DFT results

Within r2SCAN+rVV10, triclinic C$_{12}$H$_9$BrCl$_2$N$_2$O$_4$ (P$\bar{1}$) is found to have a closest H–N contact distance of 1.02 angstrom, a closest C–H contact distance of 1.08 angstrom, a closest C–O contact distance of 1.22 angstrom, a closest C–N contact distance of 1.36 angstrom, a C–C nearest-neighbor distance of 1.38 angstrom and a closest C–Cl contact distance of 1.69 angstrom.
tetragonal Sc-V-Ru compound ScVRu$_2$ (P4/mmm) was studied in r2SCAN meta-GGA, where its closest V–Ru contact distance equals 2.60 angstrom and its closest Sc–Ru contact distance equals 2.76 angstrom.